DFT results

| Compound | Space group | System | Theory | Remark | Result |
|---|---|---|---|---|---|
| Zn5S3Se2 | R3m | - | GGA-PBEsol | - | lowest Γ-point phonon frequency excluding acoustic modes (imaginary reported as negative) 40.03 cm-1; orientationally averaged electronic relative permittivity ε_r,∞ 6.564 |
| NbTaP2 | Pc | +2% (001) biaxial strain | GGA-PBEsol | - | lowest Γ-point phonon frequency excluding acoustic modes (imaginary reported as negative) 130.5 cm-1 |
| In2SeS | - | 2D slab, strained +2.4% along both in-plane axes | PET-MAD-S 1.6 (machine-learned potential) | - | lowest Γ-point phonon frequency excluding acoustic modes (imaginary reported as negative) 36.38 cm-1 |
| TaNbC | P-3m1 | - | GGA-PBE | - | lowest Γ-point phonon frequency excluding acoustic modes (imaginary reported as negative) 74.43 cm-1 |
| CuPtCo2 | Cm | - | MACE-MPA-0 (machine-learned potential) | - | lowest Γ-point phonon frequency excluding acoustic modes (imaginary reported as negative) 101.3 cm-1 |
| Si3N4 | I-43d | keeping the Ge3N4 lattice | LDA | - | lowest Γ-point phonon frequency excluding acoustic modes (imaginary reported as negative) 277.5 cm-1 |
| W2PtNi | Pmmm | - | GGA-PBE | - | lowest Γ-point phonon frequency excluding acoustic modes (imaginary reported as negative) 83.90 cm-1 |
| Hf2TiO6 | Immm | on the lattice of Hf2ZrO6 | SevenNet-0 (machine-learned potential) | - | lowest Γ-point phonon frequency excluding acoustic modes (imaginary reported as negative) -148.1 cm-1 |
| V2La2O9 | C2/m | - | PET-OMat-S (machine-learned potential) | - | lowest Γ-point phonon frequency excluding acoustic modes (imaginary reported as negative) -682.6 cm-1 |
| L12 MnNi3 | Pm-3m | - | GGA-PBEsol | - | lowest Γ-point phonon frequency excluding acoustic modes (imaginary reported as negative) 223.5 cm-1 |
| tetragonal SiS2 | I-42d | -4.5% uniaxial strain along [100], other dimensions held | GGA-PBEsol | - | lowest Γ-point phonon frequency excluding acoustic modes (imaginary reported as negative) 113.5 cm-1 |
| HgBr | I41/amd | - | PBE+D3(BJ) | - | lowest Γ-point phonon frequency excluding acoustic modes (imaginary reported as negative) -100.0 cm-1 |
| CuAu-type GaInP2 | - | - | GFN1-xTB (tight binding) | - | lowest Γ-point phonon frequency excluding acoustic modes (imaginary reported as negative) 69.20 cm-1 |
| Y2O3 | R3m | - | r²SCAN | - | lowest Γ-point phonon frequency excluding acoustic modes (imaginary reported as negative) 107.2 cm-1 |
| Si5C3Ge2 | R3m | - | PET-OMAD-S (machine-learned potential) | - | lowest Γ-point phonon frequency excluding acoustic modes (imaginary reported as negative) 70.34 cm-1 |
| CsO | Immm | +1% (100) biaxial strain | GGA-PBEsol | - | lowest Γ-point phonon frequency excluding acoustic modes (imaginary reported as negative) 68.87 cm-1; orientationally averaged electronic relative permittivity ε_r,∞ 3.267; direction-averaged n(0) 1.808 |
| Al2Ga5P2As5 | R3m | - | MACE-MPA-0 (machine-learned potential) | - | lowest Γ-point phonon frequency excluding acoustic modes (imaginary reported as negative) 36.14 cm-1 |
| AlSc3N4 | P4/mmm | - | GGA-PBE | - | lowest Γ-point phonon frequency excluding acoustic modes (imaginary reported as negative) 85.13 cm-1 |
| cubic HfK2Cl6 | - | - | GGA-PBEsol | - | lowest Γ-point phonon frequency excluding acoustic modes (imaginary reported as negative) -36.94 cm-1 |
| BiAu3 | Fm-3m | - | PBEsol+SOC | - | lowest Γ-point phonon frequency excluding acoustic modes (imaginary reported as negative) 55.85 cm-1 |
| Al2CoRu | P4/mmm | - | LDA | - | lowest Γ-point phonon frequency excluding acoustic modes (imaginary reported as negative) 185.5 cm-1 |
| PbCl2 | - | 2D slab, strained +3% along both in-plane axes | GGA-PBEsol | - | lowest Γ-point phonon frequency excluding acoustic modes (imaginary reported as negative) 74.57 cm-1 |
| MoW3O12 | R-3 | - | GGA-PBE | - | lowest Γ-point phonon frequency excluding acoustic modes (imaginary reported as negative) -326.8 cm-1 |
| tausonite (TiSrO3) | - | +4.5% biaxial strain parallel to (001), zero out-of-plane strain | rigid-ion Morse (force field) | - | lowest Γ-point phonon frequency excluding acoustic modes (imaginary reported as negative) 131.2 cm-1 |
| YAgO2 | R-3m | - | GGA-PBEsol | - | lowest Γ-point phonon frequency excluding acoustic modes (imaginary reported as negative) 44.91 cm-1 |
| SnTiHfSiO8 | Pmmm | - | MACE-MPA-0 (machine-learned potential) | - | lowest Γ-point phonon frequency excluding acoustic modes (imaginary reported as negative) -226.7 cm-1 |
| Ag2KPS4 | I-42m | - | GGA-PBE | - | lowest Γ-point phonon frequency excluding acoustic modes (imaginary reported as negative) 24.04 cm-1 |
| SnSi7 | Pm | +1.5% biaxial strain parallel to (100), zero out-of-plane strain | GFN1-xTB (tight binding) | - | lowest Γ-point phonon frequency excluding acoustic modes (imaginary reported as negative) 51.06 cm-1 |
| NbTa2VC4 | Pmm2 | - | PET-OMAD-S (machine-learned potential) | - | lowest Γ-point phonon frequency excluding acoustic modes (imaginary reported as negative) 75.13 cm-1 |
| PbPtS4 | P-3m1 | - | r2SCAN+rVV10 | doubtful: it relaxed to a cell whose proportions differ from the given one's by over 8% | lowest Γ-point phonon frequency excluding acoustic modes (imaginary reported as negative) 26.55 cm-1 |
| CuP2SbSe6 | C2 | - | MACE-MPA-0+D3(BJ) (machine-learned potential) | - | lowest Γ-point phonon frequency excluding acoustic modes (imaginary reported as negative) -64.01 cm-1 |
| SnHfSi2O8 | I-4m2 | - | SevenNet-0 (machine-learned potential) | - | lowest Γ-point phonon frequency excluding acoustic modes (imaginary reported as negative) 134.8 cm-1 |